Calculated properties

At the PW91 level, Ge$_{3}$Sn$_{2}$SiN$_{8}$ (Pm, #6) (remark: doubtful) shows a harmonic mean of the directional hole effective masses of 2.979 m₀. At the optB88-vdW+U level, TiNbTaHfO$_{8}$ (Cmm2, #35) shows a magnetization M of 0.17 μB/atom.